r2SCAN meta-GGA gives Pb2TeSe (R-3m) a volume per atom of 32 Å3/atom.
r2SCAN+rVV10 gives ordered Mg0.8Zn0.2Se (No. 4) a crystal density of 3.66 g/cm3, a formation energy with respect to competing phases of 24 meV atom⁻¹ and a crystal binding energy relative to isolated atoms of 3.57 eV/atom.
r2SCAN, with a whole hole gives beta-zinc molybdate (element: O, hole: whole) an O K-edge energy at the first inflection point (full core hole) of 530.2 eV, an energy of the first absorption maximum at the oxygen K edge in the full-core-hole (FCH) approximation of 530.7 eV, an absorption cross-section at the first O K-edge peak with a full core hole of 1.071 Mb and a position of the oxygen K-edge absorption maximum in the full core-hole (FCH) approximation of 530.7 eV.
r2SCAN meta-GGA gives Zr4InSn7 (No. 119) a crystal density of 7.90 g/cm3, a formation energy with respect to competing phases of 0 meV atom⁻¹, a crystal binding energy relative to isolated atoms of 4.43 eV/atom and a density of states at the Fermi level of 0.20 per eV per atom.